Within harmonic transition-state theory on optB88-vdW//rev-vdW-DF2, the reaction CoCp(CO)2* → CoCp(CO)* + CO* on Si-terminated CoSi2(111) precovered with 2.0 (Cp) per nm² (supercell area of 1.49 nm²) (remark: the same calculation in rev-vdW-DF2 missed its lab check on clean surfaces' barriers; the layer rearranges into a higher form than its reference, and a lower one may exist; the search may have missed a lower arrangement of the layer; may be too fast, as any rise to the separated fragments isn't counted) is found to have a base-10 logarithm of the forward reaction rate constant in s⁻¹ at 200 °C of 7.0, a base-10 logarithm of the forward reaction rate constant in s⁻¹ at 300 °C of 8.1, a base-10 logarithm of the forward reaction rate constant in s⁻¹ at 400 °C of 8.8 and a decadic logarithm of the reactive sticking coefficient at 300 °C in the absence of blocking by the layer of 0.0.

HfO2 in the monoclinic P21/c phase with cation-site fractions of 12.5% La and 6.25% Si and a compensating O-site vacancy fraction of 3.12% (unstressed, disorder represented by a single Hf26La4Si2O62 quasirandom cell) was studied in LDA (remark: a more distorted form of the stress-free monoclinic phase is lower), where its ⟨ε^S⟩, static relative permittivity equals 17.7, its smallest principal component of the clamped static dielectric tensor equals 15.7, its intermediate principal clamped static permittivity ε^S equals 17.4 and its maximum principal static dielectric constant, strain-clamped equals 19.9.

the reaction (CH3)2NNH2* → N(CH3)2* + NH2* on Ru(0001) precovered with 11.8 F per nm² (1.02 nm² cell) was studied in harmonic transition-state theory on optB88-vdW//rev-vdW-DF2 (remark: the same calculation in rev-vdW-DF2 missed its lab check on clean surfaces' barriers; the barrier may be too high, as the path starts above the reactants' lowest state; any barrier to entering the layer is left out; may be too fast, as any rise to the separated fragments isn't counted), where its decadic logarithm of the reactive sticking coefficient at 300 °C in the absence of blocking by the layer equals -0.5.

A Zn atom (bonded to 4 O; to 5 O without the defect; 2.24 Å from the defect) at an O vacancy (charge +2; the missing O was bonded to 1 In and 3 Zn; nearest metals Zn at 2.2 Å, In at 2.3 Å, Zn at 2.3 Å, Zn at 2.5 Å and Zn at 3.3 Å) in amorphous oxide of In and Zn in the atomic ratio 1:5 was studied in r2SCAN (remark: such values missed their lab check; a learned potential made the glass; the sign means little, as η is near 1), where its ⁶⁷Zn quadrupole coupling C_Q (eQV_zz/h) equals -20.1 MHz and its η_Q equals 1.

Al on Zr's site near the interface of amorphous ZrO2 on amorphous Al2O3 (4.7 Å into the amorphous ZrO2 from interface 1, at a site bonded to 6 O) was studied in HISS (remark: one site in one model; a metastable level in HSE06; involves a charge at which the stack's own anions bond to each other; not converged with the cell's size; the same calculation in HSE06 missed its lab check), where its (+1/0) charge transition level above the VBM of amorphous ZrO2 equals 1.95 eV.

ZrO2 in the polar orthorhombic phase (space group Pca2_1, No. 29) with uncompensated V_O on 3.12% of O sites (constrained to polar-phase (111) (ε_biaxial = 0%), own most stable orientation, Zr32O62 per cell) was studied in r2SCAN (remark: not checked against measurements), where its shortest pseudocubic lattice parameter equals 5.074 angstrom, its middle pseudocubic lattice parameter equals 5.078 angstrom and its longest pseudocubic lattice parameter equals 5.280 angstrom.

A recoiling Sb atom in Sb2Te3 (tetradymite structure, 6-fold coordinated by Te, 140-atom supercell at 0 K, r2SCAN+rVV10 lattice constants, recoil ~3° from [10-10] and 42° from a bond direction, impact parameter 2.1 Å with the Te atom 2.4 Å ahead, single trajectory at 9.95 eV recoil energy) was studied in r2SCAN molecular dynamics, where its kinetic energy of the primary knock-on atom at 8.03 fs equals 9.74 eV, its kinetic energy of the primary knock-on atom at 10.9 fs equals 9.56 eV, its kinetic energy of the primary knock-on atom at 16.71 fs equals 9.03 eV, its kinetic energy of the primary knock-on atom at 22.72 fs equals 8.25 eV, its kinetic energy of the primary knock-on atom at 35.83 fs equals 6.07 eV and its kinetic energy of the primary knock-on atom at 51.38 fs equals 4.46 eV.

Cr solute at the Σ5(310)[001] STGB in bcc Mo (solute concentration at the boundary of 1 atom/0.78 nm²) was studied in PBEsol (remark: the same calculation in r2SCAN missed its lab check), where its solute binding energy at the most stable site relative to a substitutional site in bulk Mo, negative if bound equals -0.18 eV.

gaseous OsOF2 (name: difluorooxoosmium) was studied in G0W0@ωB97X-D3(BJ)//ωB97X-D3(BJ) (remark: not checked against measurements), where its negative of the energy of occupied level 7 relative to vacuum, counted from the highest, degenerate levels grouped equals 16.4 eV, its negative of the energy of occupied level 8 relative to vacuum, counted from the highest, degenerate levels grouped equals 17.1 eV, its negative of the energy of occupied level 9 relative to vacuum, counted from the highest, degenerate levels grouped equals 17.5 eV, its negative of the energy of occupied level 10 relative to vacuum, counted from the highest, degenerate levels grouped equals 18.0 eV, its negative of the energy of occupied level 11 relative to vacuum, counted from the highest, degenerate levels grouped equals 31.2 eV and its negative of the energy of occupied level 12 relative to vacuum, counted from the highest, degenerate levels grouped equals 36.8 eV.

Si impurity replacing Hf at the 180° DW on (010) in the polar o-phase (Pca2_1) of HfO2 (with the tetragonal pattern reversed and the polar layers in register, which is locally Pbca, at -2% biaxial strain across the polar axis, charge 0, defect at (0, 0, 0) of the non-polar parent's cell, one defect per 52 Å² of wall) was studied in PBEsol on r2SCAN+rVV10 geometries (remark: not checked against measurements), where its domain-wall binding energy of the defect (positive = bound) equals 0.015 eV and its absolute energy difference between the two domains equals 0.000 eV.

Migration of the He interstitial in bixbyite Y2O3 (path: the lowest for long-range travel, charge 0) was studied in r2SCAN (remark: not checked against measurements), where its migration energy equals 0.85 eV, its ΔV_m (> 0 if the migration barrier rises under compression) equals 2.1 Å^3, its rate of change of the diffusion barrier with equibiaxial tensile strain in the (001) plane, lowest value over orientations equals -29 meV/%, its highest slope of migration energy vs. tensile biaxial strain in the (001) plane among hop orientations equals -4 meV/%, its minimum strain derivative of the migration barrier over orientations, uniaxial stress along [110] (tensile strain positive) equals -32 meV/% and its maximum strain derivative of the migration barrier over orientations, uniaxial stress along [110] (tensile strain positive) equals 8 meV/%.

Within PBEsol, the band of the skeletal bend at C bonded to three C and N (mixed with the skeletal bend at SiH2 bonded to N and O; the 3rd highest in wavenumber of 3 such; one mode per cell) at the reacting site before the step O-H* + O-SiH2(NHtBu)* → (O)2SiH2* + tBuNH2 (earlier: SiH2(NHtBu)2 binds at O-H and loses NHtBu as tBuNH2) on amorphous InGaZnO4 with 6.9 OH/nm² (1.2 nm² surface cell) (remark: not checked against measurements; one small patch, and a learned potential made the glass; rough, from few k-points) is found to have a per-cell infrared absorption intensity summed over x and y in the surface plane of 14 km/mol.

La on Hf's site next to P on Si's site in HfSiO4 (space group I41/amd) (charge +1, spin 1/2, about C2v symmetry, nucleus: O with 1 Si at 1.61 Å and 2 Hf at 2.09 to 2.34 Å, 4.18 Å from the atom with the most spin, mean of 2 alike) was studied in r2SCAN on HSE06 geometries (remark: not a gapped ground state in this method), where its ¹⁷O quadrupole coupling constant equals 2.85 MHz and its net spin within the atom's Voronoi cell equals 0.060 electrons.

One H2 molecule in a-MgAl2O4 (static geometry at the minimum-energy site of one simulation cell, centre 2.65 Å from the closest atom of the guest-free glass, closest contact H···O = 2.46 Å) was studied in r2SCAN+rVV10 (remark: a learned potential made the glass), where its net molecular charge (Bader) equals -0.02 e, its molecular bond distance d_mol equals 0.748 angstrom, its max. atomic displ. (host atoms) equals 0.06 angstrom and its host strain energy equals 0.01 eV.

an unsupported (10-10)-oriented slab of 4 cation layers from the P-3m1 hexagonal polymorph of La2O3 (indices based on a 3.9 × 3.9 × 6.1 Å unit cell, 2×1 supercell, coverage of 5 H2O per 48 Å² on each side) was studied in r2SCAN on r2SCAN+rVV10 geometries (remark: the same calculation in r2SCAN+rVV10 missed its lab check; the bare film is only metastable), where its [E(slab + n H2O) − E(bare slab) − n E(H2O)]/n equals -1.510 eV.

the gas-phase dissociative electron attachment e⁻ + BMe2(OPh) → BMe2⁻ + OPh was studied in r2SCAN-D4//ωB97X-D3(BJ) (remark: not checked against measurements), where its thermodynamic energy threshold E_thr at 0 K equals 4.86 eV.